Calculated properties

crystal & symmetry & method & volume [Å³/atom] \\
\hline
BaVN$_2$ & P4/nmm, No. 129 & SevenNet-0 (machine-learned potential) & 15.8 \\
HgMg3Se3Te & P3m1 & PET-OMat-S+D3(BJ) (machine-learned potential) & 28.1 \\